Calculated properties

rhombohedral LaFAt2 (#160), ultrathin sheet, 4 monolayers | r²SCAN+D3(BJ) | cleavage energy Ecl: 0.2 J m-2
InGaTe2 (P-3m1), sheet, 2 layers | r²SCAN+D3(BJ) | cleavage energy Ecl: 0.2 J m-2
trigonal SnGe2Te3 (#156), ultrathin sheet, 2 monolayers | rVV10 | cleavage energy Ecl: 1.0 J m-2
rhombohedral In2S2Se (#166), ultrathin sheet, 1L | HSE06+D3 | cleavage energy Ecl: 0.2 J m-2